Computed values

Calculations on gaseous TaCl4(OCH2CF3)⁻ (doublet, anion of: tetrachloro(2,2,2-trifluoroethoxo)tantalum) with ωB97X-D3(BJ) yield a maximum bond angle θ(Cl-Ta-O) of 124 °.